In experiments on GeS2 (amorphous), the optical gap is 3.2 eV (298 K, approximate). Within r2SCAN+D3(BJ), germanium disulphide [#137] is found to have a calculated band-gap energy of 1.52 eV.
Within r2SCAN+rVV10, the (001) surface of TaNSe [P21/c] (5.6 Å film) is found to have a calculated band-gap energy of 0.53 eV.
Within GW (G0W0 from PBE), ordered Si0.375Ge0.625 [#215] is found to have a calculated band-gap energy of 0.82 eV.
Within AM05, a slab cut parallel to the (010) plane of titanium monosilicide (~8 Å thick, outermost Ti replaced by Ta) is found to have a calculated band-gap energy of 0.00 eV.
When WTe2 (1T', 6-layer polytype) is measured, the band gap is 0.06 eV (quantum spin Hall monolayer on bilayer graphene/6H-SiC, ARPES). A nanosheet of 2H-tungsten(IV) telluride (1 ML) was studied in optB86b-vdW, where its calculated band-gap energy equals 1.13 eV.
Within DFT-PBEsol, LiSc [C2/m] is found to have a calculated band-gap energy of 0.00 eV.
Within DFT-HSE06, a slab cut parallel to the (111) plane of elemental tin (around 8 Å in thickness) is found to have a calculated band-gap energy of 0.00 eV.
Within DFT-HSE06, ordered MgS0.5Te0.5 [#156] is found to have a calculated band-gap energy of 2.38 eV.